Computed values

PtSnTiS6 (space group R3, No. 146), (0001) biaxial strain, ε = +1.2% / r2SCAN+D3(BJ) / mean in-plane stress, positive in tension 1.696 GPa
In4N2PSb (space group P3m1, No. 156), (0001) biaxial strain, ε = -1% / r2SCAN+D3(BJ)-ATM / mean in-plane stress, positive in tension -1.075 GPa
alpha-SrSiO3 (space group C2/c), +3.6% biaxial strain in the (001) plane, other dimensions held / DFT-r2SCAN / mean in-plane stress, positive in tension 4.879 GPa
Ba2Zn4Bi3P (space group C222), -1.5% biaxial strain in the (001) plane / SOGGA / mean in-plane stress, positive in tension -1.857 GPa